{"compound": "ordered RbBr0.2Cl0.8", "space_group": "C2/m", "method": "r²SCAN + spin-orbit coupling", "valence-band spin-splitting energy [meV]": 0.00, "VB spin-splitting coefficient α [eV Å]": 0.00, "spin splitting Δ_CB [meV]": 0.00, "conduction band spin splitting parameter α_c [eV Å]": 0.00}
{"compound": "Ca2TiO9P2", "space_group": "Cc", "method": "r²SCAN + spin-orbit coupling", "valence-band spin-splitting energy [meV]": 0.00, "spin splitting Δ_CB [meV]": 0.00}
{"compound": "CuBiSrOSe2", "space_group": "P21/m", "method": "r²SCAN + spin-orbit coupling", "valence-band spin-splitting energy [meV]": 0.00, "VB spin-splitting coefficient α [eV Å]": 0.00, "spin splitting Δ_CB [meV]": 0.00, "conduction band spin splitting parameter α_c [eV Å]": 0.00}
{"compound": "Ge3As2P", "space_group": "C2/m", "method": "r²SCAN + spin-orbit coupling", "valence-band spin-splitting energy [meV]": 0.00, "VB spin-splitting coefficient α [eV Å]": 0.00, "spin splitting Δ_CB [meV]": 0.00, "conduction band spin splitting parameter α_c [eV Å]": 0.00}